HISS predicts that Pd2In3 in P-3m1 (+1% uniaxial strain along [11-20]) has a volume of 19.9 Å³ per atom.
r²SCAN predicts that Sc2Ni2Pb in Immm has a density of 7.811 g/cm³, a mean distance to the nearest neighbour of 2.554 Å, a lattice constant a of 4.235 Å, a lattice constant b of 5.521 Å, a lattice constant c of 7.537 Å and a mean distance from the Pb site to its 4 nearest neighbours of 2.663 Å.
GGA-PBEsol predicts that TaCu2 in P63/mmc has a density of states within about 0.2 eV of the Fermi level of 0.688 states/eV per atom, an elastic constant C11 of 249.6 GPa, an elastic constant C12 of 254.6 GPa, an elastic constant C13 of 89.82 GPa, an elastic constant C33 of 400.2 GPa and an elastic constant C44 of 44.82 GPa.
r²SCAN predicts that Pb1 Sn3 Te4 in Cmmm has a volume of 33.0 Å³ per atom.
GGA-PBEsol gives Co1 Hf2 V3 in R-3m (-2% uniaxial strain along [11-20]) a lowest optical phonon at the zone centre (negative if imaginary) of 113.2 cm⁻¹.
PET-OMat-S (machine-learned potential) predicts that Rh1 Y3 Zn2 in P4/mmm has an energy of formation of -0.54 eV per atom.
r²SCAN predicts that Lu3Ni2O6 in I4/mmm has a volume of 11.4 Å³ per atom.
r²SCAN predicts that Ge2 N4 Sn1 in Imma (+1.5% biaxial strain in the (010) plane) has a volume of 11.3 Å³ per atom.
r2SCAN+SOC gives Cd1 Ge1 Si1 Sr1 Zn1 in C2 (remark: doubtful: the cell and its end members may not have kept one structure) an energy of mixing from SrZn2GeSi and SrCd2GeSi in the I4mm structure of 27.45 meV/atom.
GGA-PBEsol gives Co3 Mo1 Ti4 in P4/mmm a calculated band gap of 0.00 eV.
GGA-PBEsol predicts that Ge1 Nb1 Ta1 in I4mm has a bulk modulus of 192 GPa.
LDA predicts that K1 Se2 Y1 in C2/m has a volume of 27.5 Å³ per atom.